r2SCAN+rVV10 gives the band of the N-H stretch of weakly hydrogen-bonded NH bonded to two Si (one mode per cell) at the reacting site after the step N-MoF5* + N2H4 → N-MoF4(NHNH2)* + HF (earlier: MoF6 binds at N-H and loses F as HF; one surface proton had also moved) on β-Si3N4(0001) with 6.0 NH2/nm² and 6.0 NH/nm² (1.5 nm² cell) (remark: such values missed their lab check in r2SCAN+rVV10; the product may have lower forms) a harmonic wavenumber of 3452 cm⁻¹ and a harmonic frequency ω of the deuterated analog (D for H) of 2523 cm⁻¹.